Simulation summary

ordered Mg0.5Cd0.5S (space group Pmc21), (010) slab, 21.1 Å thin film
functional: HSE06 hybrid DFT
calculated min. direct gap: 3.243 eV

K2NaSbO4 (space group I-4), (100) slab, 9.2 Å thin film
functional: HSE06 hybrid DFT
calculated min. direct gap: 4.306 eV

Mg2CdZnSe4 (space group Cm), (010) surface, 4.2 Å film
functional: HISS
calculated min. direct gap: 4.006 eV

Pb3SnSe2Te2 (space group Cm)
functional: HSE06 hybrid DFT
calculated min. direct gap: 0.846 eV

CdGa4Bi4S (space group R3m), (010) surface, 4.4 Å film
functional: r2SCAN meta-GGA
calculated min. direct gap: 1.477 eV

Ag2InBS4 (space group I-4)
functional: r²SCAN+D4
calculated min. direct gap: 1.764 eV

Ga3AlAs3Sb (space group R3m), (11-20) slab, 8.2 Å thin film
functional: HSE06 hybrid DFT
calculated min. direct gap: 1.899 eV

MgPdF4 (space group Cmmm)
functional: HISS
remark: doubtful
calculated min. direct gap: 2.395 eV